Calculated properties

Formula & Space group & Theory & Shear modulus [GPa] & Young's modulus [GPa] \\
\hline
BiCd$_2$O$_6$V & Cmc2$_1$, #36 & r2SCAN meta-GGA & 32 & 86 \\